First-principles data

Formula & Functional & Remark & Result \\
\hline
the reaction SiH4* + Cl* → SiH3* + HCl* on Si-terminated C54-TiSi2(111) & harmonic transition-state theory on rev-vdW-DF2 & this method missed its lab check on barriers & log10 of the backward rate constant in s⁻¹ (300 °C, per site at unit coverages) 9.5 \\
cyclo[CH(CH2CH3)CH2CH2CH2CH2CH2]* + * → cyclo[C(CH2CH3)CH2CH2CH2CH2CH2]* + H* over Mo(111) & harmonic transition-state theory on RPBE//rev-vdW-DF2 & - & log10 of the backward rate constant in s⁻¹ (300 °C, per site at unit coverages) 8.7; log10 of the reaction probability per collision from the gas (300 °C) -14.5 \\
the reaction SiH2F2* → SiH2F* + F* on Ru(0001) & harmonic transition-state theory on rev-vdW-DF2 & this method missed its lab check on barriers; the path may rise further; it probably has a faster way to split; only an estimate, as no saddle converged; a reactant or product has no intact minimum & log10 of the backward rate constant in s⁻¹ (300 °C, per site at unit coverages) 0.7 \\
WBr4* → WBr3* + Br* on the Si-terminated tetragonal WSi2(112) surface & harmonic transition-state theory on rev-vdW-DF2 & this method missed its lab check on barriers; the saddle has no imaginary mode on a rigid slab; the saddle is mainly another motion than the bond's breaking; further bonds break past the saddle & log10 of the backward rate constant in s⁻¹ (300 °C, per site at unit coverages) -6.1 \\
SiFI3* → SiI3* + F* on the Si-terminated tetragonal MoSi2(112) surface & harmonic transition-state theory on optB88-vdW//rev-vdW-DF2 & the same calculation in rev-vdW-DF2 missed its lab check on barriers; the path may rise further; a lower path, on which other bonds change too, may exist; the barrier may be far too high, as the path may not begin at the reactant's lowest pose; only an estimate, as no saddle converged & log10 of the backward rate constant in s⁻¹ (300 °C, per site at unit coverages) -7.6; log10 of the reaction probability per collision from the gas (300 °C) -5.4 \\